Computed values

1. Zn2PBr, free-standing 2D crystal, +1.5% uniaxial strain along a shortest lattice vector: HSE06@PBE computed band gap 1.2 eV
2. orthorhombic Cu4In3Sn (space group Pmm2), -1% uniaxial strain along [100]: PBEsol computed band gap 0.0 eV
3. CuAu-ordered In0.5Ga0.5P (space group P-4m2): HSE06@PBE computed band gap 1.8 eV [experimental value: In0.5Ga0.5P (phase not stated): band gap 1.8 eV]
4. monoclinic TiGeO4 (space group P2_1/c), -1.5% uniaxial strain along [100]: PBEsol computed band gap 1.5 eV
5. rhombohedral ordered Mg0.75Zn0.25O (space group R-3m): LDA computed band gap 3.2 eV
6. β-Si3N4 (space group P63/m): HSE06@PBE computed band gap 5.7 eV [experimental value: Si3N4 (amorphous): band gap 5.0 eV (298 K)]
7. orthorhombic ordered Sn0.5Ge0.5O2 (space group Cmmm): GW (G0W0@PBE) computed band gap 2.7 eV
8. tetragonal LaBiAl2O6 (space group P4_2/mcm), -2% biaxial strain in the (001) plane: r²SCAN+D3(BJ) computed band gap 3.3 eV
9. monoclinic ZrSSe (space group Cm): HSE06 computed band gap 1.3 eV [experimental value: ZrSSe (P-3m1): band gap 1.46 eV (single crystal, n-type, approximate)]
10. La2SSe2 (space group P-6m2), -1.2% biaxial strain in the (10-10) plane: GW (G0W0@PBE) computed band gap 2.0 eV
11. orthorhombic Ti3MoN2 (space group Imm2), -0.75% uniaxial strain along [010]: LDA computed band gap 0.0 eV
12. tetragonal ZrNbN2 (space group P4/mmm): revTPSS computed band gap 0.0 eV